First-principles data

## aqueous cleavage of the Ga-O bond of [Ga(OH)3-OSi(OH)3]⁻ (a cluster model of a silicate of Ga) by HF with H3O⁺, 3 further explicit waters, etchant at 1 mol/L, its parts already together, a path on which the metal first binds the new group
PBE0-D3(BJ)/SMD//B3LYP-D4 results
remark: this method missed its lab check; includes the metal's uptake of water; the metal may hold too few waters; forms with a further bridge, which can be much lower, were left out
free energy of the Ga–F bond-forming transition state TS1 relative to the isolated reactants at 25 °C: -25.0 kJ/mol

## O-O-bond-conserving cleavage of the Si-N bond of Si(NH2)F2-N(SiH3)2 by anionic HO2⁻ in water (cluster model of silicon nitride), 3 further explicit waters, etchant at 1 mol/L, associative path
LC-ωPBE-D3(BJ)/SMD//B3LYP-D4 results
remark: this method missed its lab check; no saddle was found, so a constrained structure stands in for it
free energy of the Si–O bond-forming transition state TS1 relative to the isolated reactants at 25 °C: 28.3 kJ/mol

## wet-etch step in which aqueous OH⁻ breaks the Si-O bond of the SiO2 cluster model Si(OSiH3)F2-OSiH3, 2 further explicit waters, etchant at 1 mol/L, associative path
ωB97M-V/C-PCM//B3LYP-D4 results
remark: this method missed its lab check
ΔG at 25 °C from the separated reactants to the first transition state (Si–O bond formation with hydrogen transfer): 17.8 kJ/mol
Gibbs free energy of the intermediate (adduct) relative to the separated reactants at 25 °C: -71.3 kJ/mol
ΔG‡(TS2) with respect to the separated reactants for Si–O bond scission at 25 °C: -11.0 kJ/mol
Gibbs energy ΔG of the post-reactive complex relative to the reactants at infinite separation (25 °C): -63.4 kJ/mol

## H2O2/F⁻ oxidation of the Si-Si bond in the silicon cluster model SiHF2-SiH3, in water, 3 further explicit waters, etchant at 1 mol/L, its parts already together, multistep oxidation
DLPNO-CCSD(T)/CBS//B3LYP-D4 plus ωB97M-V/SMD solvation results
remark: this method missed its lab check; no saddle was found, so a constrained structure stands in for it
free energy of the Si–O bond-forming transition state TS1 relative to the isolated reactants at 25 °C: 19.1 kJ/mol

## aqueous cleavage of the Si-O bond of Si(OH)3-OAs(OH)2 (a cluster model of arsenic-doped oxide) by H3PO4 with H3O⁺, 3 further explicit waters, etchant at 1 mol/L, its parts already together, associative path
LC-ωPBE-D3(BJ)/SMD//B3LYP-D4 results
remark: this method missed its lab check
ΔG at 25 °C from the separated reactants to the first transition state (Si–O bond formation with hydrogen transfer): 44.3 kJ/mol
Gibbs free energy of the intermediate (adduct) relative to the separated reactants at 25 °C: 30.4 kJ/mol
relative Gibbs energy of TS2 at 25 °C (Si-O cleavage and 2 H transfers, separated reactants set to zero): 53.6 kJ/mol
Gibbs energy ΔG of the post-reactive complex relative to the reactants at infinite separation (25 °C): 10.7 kJ/mol

## cleavage of the Si–O bond by H3PO4 in water for the Si(OH)3-OSiH3 cluster model of SiO2, 4 further explicit waters, etchant at 1 mol/L, associative path
PBE0-D3(BJ)/SMD//B3LYP-D4 results
remark: this method missed its lab check; in ωB97M-V/SMD it lies below a neighboring minimum, so is no barrier from that side
ΔG at 25 °C from the separated reactants to the first transition state (Si–O bond formation with hydrogen transfer): 54.0 kJ/mol

## InCl2(H2O)-SbH2 + H2O2 reaction in water (In–Sb bond oxidation, cluster model of InSb), 3 further explicit waters, etchant at 1 mol/L, multistep oxidation
ωB97M-V/C-PCM//B3LYP-D4 results
remark: this method missed its lab check; includes the metal's uptake of water; the metal may hold too few waters
free energy of activation from the separated reactants to the first transition state at 25 °C (In–O bond formation with 2 hydrogen transfers): 60.2 kJ/mol
G(intermediate) − G(separated reactants) at 25 °C (bond intact, new non-aqua ligand on the metal): 52.3 kJ/mol
G_rel of TS2 (Sb–O formation, In–Sb and O–O scission, 25 °C, zero at isolated reactants): 112.3 kJ/mol

## breaking of the Si–N bond by an aqueous H2PO4⁻ ion in a Si(OSiH3)2(NH2)-NHSiH3 cluster representing silicon oxynitride, 3 further explicit waters, etchant at 1 mol/L, associative path
r²SCAN-D4/SMD//B3LYP-D4 results
remark: this method missed its lab check; no saddle was found, so a constrained structure stands in for it
free energy of the Si–O bond-forming transition state TS1 relative to the isolated reactants at 25 °C: 34.1 kJ/mol

## Si-H cleavage by OH⁻(aq) in Si(SiH3)3-H (cluster model for Si), no further explicit waters, etchant at 1 mol/L, associative path
r²SCAN-D4/SMD//B3LYP-D4 results
remark: this method missed its lab check; no saddle was found, so a constrained structure stands in for it; with so few waters the separated reactants lie too high, so the etchant seems too reactive
free energy of the Si–O bond-forming transition state TS1 relative to the isolated reactants at 25 °C: 26.6 kJ/mol

## the aqueous cleavage of the Sn-O bond of Sn(OH)3-OSn(OH)2CH3 (a cluster model of a tin-oxo resist) by HF with H3O⁺, 3 further explicit waters, etchant at 1 mol/L, its parts already together, a path on which the metal first binds the new group
r²SCAN-D4/SMD//B3LYP-D4 results
remark: this method missed its lab check; includes the metal's uptake of water; the metal may hold too few waters; forms with a further bridge, which can be much lower, were left out
ΔG at 25 °C from the separated reactants to the first transition state (Sn–F bond formation with hydrogen transfer): -56.7 kJ/mol
G(intermediate) − G(separated reactants) at 25 °C (bond intact, new non-aqua ligand on the metal): -127.1 kJ/mol
ΔG‡(TS2) with respect to the separated reactants for Sn–O bond scission at 25 °C: -78.7 kJ/mol
Gibbs energy ΔG of the post-reactive complex relative to the reactants at infinite separation (25 °C): -107.7 kJ/mol

## Si–O bond scission in SiH2(GeH3)-OH, a molecular model of SiGe, via acidic hydrolysis with H3O⁺ in water, 3 further explicit waters, etchant at 1 mol/L, associative path
LC-ωPBE-D3(BJ)/SMD//B3LYP-D4 results
remark: this method missed its lab check; in ωB97M-V/SMD it lies below a neighboring minimum, so is no barrier from that side; probably too high, as the hydronium must stay beside the bond
ΔG at 25 °C from the separated reactants to the first transition state (Si–O bond formation with hydrogen transfer): 44.1 kJ/mol
Gibbs free energy ΔG at 25 °C of the second transition state, in which the Si–O bond breaks and H is transferred, referenced to infinitely separated reactants: 46.4 kJ/mol

## breaking of the silicon–silicon bond in SiH3-SiH3 (a molecular model of silicon) by the HF2⁻ ion in water, 1 further explicit water, etchant at 1 mol/L, associative path
PBE0-D3(BJ)/SMD//B3LYP-D4 results
remark: this method missed its lab check; in ωB97M-V/SMD it lies below a neighboring minimum, so is no barrier from that side; the vibrations don't confirm a saddle; with so few waters the separated reactants lie too high, so the etchant seems too reactive
free energy of the Si–F bond-forming transition state TS1 relative to the isolated reactants at 25 °C: 64.4 kJ/mol

## etch reaction of Si(SiH3)3-SiH3 with NH4⁺/F⁻ (silicon cluster model, Si-Si bond breaking, aqueous), 3 further explicit waters, etchant at 1 mol/L, its parts already together, direct path with no adduct
ωB97M-V/SMD//B3LYP-D4 results
remark: this method missed its lab check; no saddle was found, so a constrained structure stands in for it
Gibbs free energy of the first transition state (Si-F bond formation and Si-Si bond cleavage) relative to the separated reactants at 25 °C: 130.9 kJ/mol

## aqueous-phase Ge–O bond cleavage by H2O in the Ge(OH)3-OSiH3 model cluster for the oxide of SiGe, 4 further explicit waters, in pure water, associative path
PBE0-D3(BJ)/SMD//B3LYP-D4 results
remark: this method missed its lab check; in ωB97M-V/SMD it lies below a neighboring minimum, so is no barrier from that side
free energy of the Ge–O bond-forming transition state TS1 relative to the isolated reactants at 25 °C: 34.0 kJ/mol
ΔG(separated reactants → TS2) at 25 °C with 2 H transfers in TS2: 47.6 kJ/mol
relative Gibbs energy of the third transition state (hydrogen transfer, 25 °C, separated reactants = 0): 48.4 kJ/mol
ΔG_TS4 relative to the sum of the isolated reactants (Ge-O scission, T = 25 °C): 40.8 kJ/mol

## Si-Si bond oxidation by H2SO5 in water (silicon cluster model SiF3-SiH3), 3 further explicit waters, etchant at 1 mol/L, its parts already together, multistep oxidation
PBE0-D3(BJ)/SMD//B3LYP-D4 results
remark: this method missed its lab check; in ωB97M-V/SMD it lies below a neighboring minimum, so is no barrier from that side
ΔG at 25 °C from the separated reactants to the first transition state (Si–O bond formation with hydrogen transfer): 56.7 kJ/mol

## the aqueous cleavage of the Si-Si bond of Si(SiH3)2(OH)-SiH3 (a cluster model of silicon) by NH3, 3 further explicit waters, etchant at 1 mol/L, associative path
ωB97M-V/C-PCM//B3LYP-D4 results
remark: this method missed its lab check; no saddle was found, so a constrained structure stands in for it
free energy of the Si–N bond-forming transition state TS1 relative to the isolated reactants at 25 °C: 58.4 kJ/mol
free energy of the second transition state (Si–Si bond breaking) with respect to the isolated reactants at 25 °C: 120.9 kJ/mol

## solution-phase oxidation by HO2⁻ of the Si–Si linkage in Si(SiH3)F2–SiH3 (a cluster mimicking silicon, with water as solvent), 4 further explicit waters, etchant at 1 mol/L, multistep oxidation
ωB97M-V/C-PCM//B3LYP-D4 results
remark: this method missed its lab check; no saddle was found, so a constrained structure stands in for it; in ωB97M-V/SMD it lies below a neighboring minimum, so is no barrier from that side
free energy of the Si–O bond-forming transition state TS1 relative to the isolated reactants at 25 °C: 18.7 kJ/mol

## the aqueous cleavage of the Ge-Si bond of Ge(OH)F2-SiH3 (a cluster model of SiGe) by HF, 3 further explicit waters, etchant at 1 mol/L, associative path
ωB97M-V/SMD//B3LYP-D4 results
remark: this method missed its lab check; in ωB97M-V/SMD it lies below a neighboring minimum, so is no barrier from that side
ΔG at 25 °C from the separated reactants to the first transition state (Ge–F bond formation with hydrogen transfer): 22.0 kJ/mol